First-principles data

Ac2HfN2Se2 in I4/mmm, on the lattice of Ac2HfN2S2 by revPBE0 → calculated minimum direct band gap 2.694 eV, median optical transition energy E_med 7.480 eV
intermetallic Nb₂RuCo₃ in R3̄m, biaxially strained by +1.5% in the (0001) plane by rMS-RPBEl → average DOS within approximately ±0.2 eV of the Fermi level 1.464 states/eV per atom
lead scandium oxide (Pb₂Sc₂O₅) in P4/mmm by r2SCAN → V/N 14.8 A^3/atom
Ti₆TeS in Amm2, Amm2 site ordering, fraction of unlike pairs = 67% by PET-OMat-S (machine-learned potential) → energy measured from that of the Amm2 ordering with an unlike-pair fraction of 0% 3.092 meV atom⁻¹
VHf₃S₄Te₄ in P3m1, strained +2.4% in shear between [112̄0] and [0001] by r2SCAN+rVV10 → shortest Hf–X distance (X in the first shell) 2.521 Å, distance from Hf to its farthest first-shell neighbor 2.567 Å
intermetallic MnNi₁₄Sn in P4/mmm by r2SCAN → V/N 11.2 A^3/atom
PbTiTeO₆ in P6̄c2 by MACE-MPA-0 (machine-learned potential) → heat of formation -1.95 eV atom⁻¹
intermetallic V₁₁Ir in Immm by optPBE-vdW → V/N 13.5 A^3/atom
Al5Zn in Pmma by HSE12s → V/N 16.4 A^3/atom
CVMo in P3m1 by PBEsol → average DOS within approximately ±0.2 eV of the Fermi level 0.543 states/eV per atom
Ta₅C₄N in R3̄m by OFR2 → heat of formation -0.78 eV atom⁻¹
intermetallic AuCuIn in P6̄m2 by r2SCAN → heat of formation -0.02 eV atom⁻¹
Zr₄S₆SeTe in P3m1 by rev-vdW-DF2 → V/N 23.6 A^3/atom
scandium chloride (ScCl₃) in P2₁/c, under 8 GPa by LDA → CBM effective mass 2.20 m0
lutetium aluminum oxide (Lu₃AlO) in Pm3̄m by mBEEF → heat of formation -1.34 eV atom⁻¹
intermetallic Pt₃Au₂Ga₂ in R3̄m by r2SCAN (remark: without LO-TO splitting) → highest optical phonon frequency at Γ 215 cm^-1
Pb7Bi3O2 in I4/mmm by TM (remark: doubtful) → average DOS within approximately ±0.4 eV of the Fermi level 0.329 states/eV per atom
PdSnF6 in R-3m by vdW-DF-C09 → direction-averaged hole mass m_h (harmonic mean) 1.725 m0
C₆H₆N₂O₂Se in P1̄ by rVV10 → direction-averaged hole mass m_h (harmonic mean) 2.732 m0, Hill-averaged shear modulus G_H 7.76 GPa, Young's modulus (Voigt–Reuss–Hill average) 19.90 GPa, Voigt-Reuss-Hill Poisson ratio ν_VRH 0.283
pyrite-type PbO₂, uniaxial strain ∥ [111]: +3% by SevenNet-0 (machine-learned potential) → strain energy per atom 5.027 meV atom⁻¹, uniaxial stress σ (positive in tension) 3.914 GPa
Tl₃AsS₃ in R3m, biaxially strained by -1.6% in the (0001) plane by GW (G0W0 from PBE) → calculated energy band gap 1.28 eV
nickel tin antimonide (Ni₂SnSb) in Amm2 by PBEsol → V/N 16.1 A^3/atom
intermetallic MgRuAl in Amm2 by LDA → calculated energy band gap 0.00 eV
KIBr₆ in P1̄ by r2SCAN → heat of formation -0.72 eV atom⁻¹